Calculated properties

At the DFT-r2SCAN level, Be-Ge co-doped h-BN-like GaN (12.5% Be, 12.5% Ge of cation sites), constrained to be planar (fully relaxed, single Ga36Be6Ge6N48 SQS) (remark: not checked against measurements) shows a cell length a of 3.227 Å and a lattice constant c of 4.818 Å.
At the DFT-r2SCAN level, an In atom (bonded to 6 O; 3.71 Å from the defect) (the higher in shift of 2 such) at an O vacancy holding one H (charge -1; as H on metal; the missing O was bonded to 2 In, 1 Ga and 1 Zn; nearest metals Zn at 2.0 Å, Ga at 2.1 Å, In at 2.3 Å, In at 2.5 Å and In at 3.2 Å) in In-Ga-Zn oxide (amorphous, 3:1:1 metal atomic ratio) (remark: not checked against measurements; a learned potential made the glass; it may ionize in a larger cell; metals trap two of the electrons, and in HSE06 such forms are almost never as stable as charge +1; without the cell's charged background, about 0.2 eV higher per unit of positive charge; with the core hole its sign may differ) shows an initial-state ΔBE(In 1s) vs. the In mean in the defect-free film of -0.06 eV and an initial-state ΔBE(In 1s) vs. the same atom without the defect of 0.13 eV.
According to transition-state theory with Eckart tunneling on CCSD(T)//ωB97X-D3(BJ), the gas-phase formation of Mo(OH)4F2 and HF from Mo(OH)3F3 and H2O by protonolysis (remark: the same calculation in ωB97M-V missed its lab check on rates; its basis overbinds saddles with such heavy atoms, so the barrier is probably too low) has a log₁₀ of the second-order rate constant (cm³ molecule⁻¹ s⁻¹) in the infinite-pressure limit at 100 °C of -19.7, a log₁₀ of the second-order rate constant (cm³ molecule⁻¹ s⁻¹) in the infinite-pressure limit at 200 °C of -18.5, a log₁₀ of the second-order rate constant (cm³ molecule⁻¹ s⁻¹) in the infinite-pressure limit at 300 °C of -17.7 and a log₁₀ of the second-order rate constant (cm³ molecule⁻¹ s⁻¹) in the infinite-pressure limit at 400 °C of -17.2.
At the r2SCAN on HSE06 geometries level, the Nb_Zr-H_i complex in monoclinic ZrO2 (P21/c) (charge state -1, total spin 1/2, approximate point group C1) shows a spin population summed over all H atoms of -0.01 electrons, a spin population summed over all Nb atoms of 0.75 electrons, a spin population summed over all O atoms of 0.18 electrons and a spin population summed over all Zr atoms of 0.07 electrons.
At the PBEsol ΔSCF on HSE06 geometries level, a Si atom (bonded to 4 N at 1.69 to 1.89 Å; 2.8 Å from the defect's centre; 0.9 Å into the amorphous Si2N2O from the interface) at an N vacancy (charge +1; 3.2 Å into the amorphous Si2N2O from the interface) in a stack of Si2N2O on (001) silicon (remark: atoms' shifts narrowly missed their lab check; one small model of the interface; the frozen core made Si's shifts 12% too large in test molecules) shows a defect-induced shift in the Si 2p binding energy of the same atom of 0.56 eV, an initial-state term of ΔEB(Si 2p) relative to the same atom in the defect-free model of 0.63 eV and a contribution of final-state screening to the silicon 2p XPS shift compared with the same atom without the defect of -0.07 eV.
At the r2SCAN with a full core hole level, an O atom (neighbours Ga at 1.81 Å (which has 4 O), Ga at 1.82 Å (4 O)) in In-Ga-Zn oxide (amorphous, 1:3:2 metal atomic ratio) (defect-free quenched configuration #5, spectral broadening 1 eV, measured ZnO peak used as the energy calibration standard) (remark: such values missed their lab check; a learned potential made the glass) shows an onset energy of the oxygen K-edge NEXAFS spectrum at the 0.25 Mb level of 531.67 eV, a centroid energy of the O K-edge absorption spectrum between 528 and 548 eV of 538.26 eV, an energy of the 1st of 3 peaks in the oxygen K-edge X-ray absorption spectrum of 535.1 eV, an O K-edge XAS peak position (peak 2 of 3) of 542.4 eV and an O K-edge XANES peak position (peak 3 of 3) of 545.4 eV.
At the rev-vdW-DF2 level, subsurface interstitial C under the Al-terminated Al3Ti(110) surface (1.4 C atoms/nm², most stable site 2.15 to 5 Å deep) shows a Δr_max (host atoms) of 0.19 Å and an elastic strain energy stored in the host lattice of 0.28 eV.
According to RPBE on r2SCAN geometries, calcium diffusion via vacancies in ZrN (Fm-3m) (substitutional on the Zr site, paired with V_Zr) (remark: the same calculation in r2SCAN missed its lab check) has an activation energy of diffusion at a fixed vacancy concentration of 4.12 eV.
At the r2SCAN+rVV10//rev-vdW-DF2 level, SiH4 adsorbed on Si-terminated tetragonal WSi2(112) precovered with 4.8 CH3 per nm² (1.24 nm² cell) (remark: the same calculation in rev-vdW-DF2 missed its lab check on clean surfaces) shows an adsorption energy E_ads (negative = bound) of -0.18 eV and a change in adsorbate binding energy from the clean surface (positive = weakened, negative = strengthened) of 0.05 eV.
At the ωB97X-D3(BJ) level, the product complex of the gas-phase protolysis Cu(P(CH3)3)Cp + HI → Cu(P(CH3)3)I + CpH (calculated as a singlet) shows a length of the Cu–C bond that is cleaved in the reaction of 2.11 Å, a Mayer bond order of the Cu–C bond broken in the reaction of 0.87, a length of the H–I bond that is cleaved in the reaction of 3.23 Å, a Mayer bond order of the H–I bond broken in the reaction of 0.00, a r(Cu–I) for the bond made in the reaction of 2.49 Å and a bond order (Mayer) of the Cu–I bond formed on going from reactants to products of 0.78.
According to one-shot HSE06 on r2SCAN+rVV10 orbitals and geometries, a substrate-free Hf0.5Zr0.5O2 film 5 cation layers thick, cut parallel to the (101) plane of the tetragonal P42/nmc crystal (Miller indices referred to a 3.6 × 3.6 × 5.2 Å cell, alternating Hf and Zr planes, 1 NH3 adsorbed per 45 Å² cell on each surface) (remark: not checked against measurements; the bare film is only metastable; it may have no barrier to the lower form; only metastable) has a mean NH3 uptake energy per molecule, relative to the adsorbate-free film (negative if downhill) of -1.175 eV.
At the LC-ωPBE-D3(BJ)/SMD//B3LYP-D4 level, the hydrolytic cleavage of Si-O in Si(OH)3-OH facilitated by H3PO4, in water (associative pathway, second alternative to the lowest one located, 3 additional explicit waters, etchant concentration 1 mol/L) (remark: this method missed its lab check) shows an effective activation Gibbs energy at 25 °C (maximum rise above the lowest preceding minimum, reactants included) of 77.4 kJ/mol.
At the ωB97X-D3(BJ) level, the transition state of the gas-phase protolysis SiCl(CH3)3 + HBr → SiBrCl(CH3)2 + CH4 (singlet path) shows a Si-C distance (breaking bond) of 2.14 Å, a bond order (Mayer) of the Si–C bond undergoing cleavage of 0.61, a H-Br distance (breaking bond) of 1.94 Å, a bond order (Mayer) of the H–Br bond undergoing cleavage of 0.33, a length of the forming Si–Br bond of 2.86 Å and a Mayer bond order between the bond-forming Si and Br atoms of 0.37.
According to HSE06 on r2SCAN geometries, an O atom (of a hydroxyl; neighbours Zn at 1.99 Å (which has 4 O), Zn at 2.03 Å (4 O), Zn at 2.10 Å (4 O); H at 1.007 Å; 1.01 Å from the defect) at interstitial H (charge -1; as a hydroxyl; nearest metals Zn at 2.4 Å, Zn at 2.4 Å, Zn at 2.5 Å, Zn at 2.6 Å and Ga at 2.7 Å) in amorphous Ga-Zn-O with Ga:Zn = 1:1 (remark: such values missed their lab check; a learned potential made the glass; metals trap two of the electrons; includes a lasting rearrangement of the glass) has an electric quadrupole coupling constant C_Q of the O-17 nucleus of -3.27 MHz and a quadrupolar asymmetry parameter ηQ of 0.24.
According to r2SCAN ΔSCF, an O atom (neighbours Ga at 1.82 Å (which has 4 O), Zn at 1.93 Å (4 O), Zn at 1.95 Å (4 O); 3.23 Å from the defect) at an O vacancy holding one H (charge -1; as H on metal; the missing O was bonded to 1 Ga and 2 Zn; nearest metals Zn at 1.4 Å, Ga at 1.6 Å, Zn at 2.3 Å, Zn at 3.2 Å and Zn at 3.3 Å) in amorphous Ga-Zn-O with Ga:Zn = 1:2 (remark: not checked against measurements; a learned potential made the glass; metals trap two of the electrons, and in HSE06 such forms are almost never as stable as charge +1; without the cell's charged background, about 0.2 eV higher per unit of positive charge) has an O 1s core-level binding energy shift relative to the O average in the defect-free film of -0.16 eV.
At the DFT-r2SCAN level, S on C's site next to Si on C's site in 4H-SiC (P63mc) (4H polytype, charge 0, on the C site with 4 Si at 1.88 to 1.90 Å and the C site with 4 Si at 1.89 Å) (remark: such values missed their lab check) shows a C 1s binding energy shift relative to defect-free bulk in the initial-state approximation (single atom 3.4 Å from the defect centre) of -0.01 eV, a C 1s binding energy shift relative to defect-free bulk in the initial-state approximation (single atom 3.5 Å from the defect centre) of 0.35 eV, a C 1s binding energy shift relative to defect-free bulk in the initial-state approximation (single atom 3.9 Å from the defect centre) of 0.35 eV, a C 1s binding energy shift from the defect-free crystal in the initial-state approximation, for one atom 4.1 Å from the defect centre (lower value of 2 site types at this distance) of -0.03 eV, an initial-state C 1s core-level shift (CLS, binding-energy scale) from pristine bulk for one atom in the shell 4.1 Å from the defect center, higher in value of the shell's 2 site classes of 0.32 eV and a C 1s binding energy shift from the defect-free crystal in the initial-state approximation, for one atom 4.5 Å from the defect centre (lower value of 2 site types at this distance) of -0.11 eV.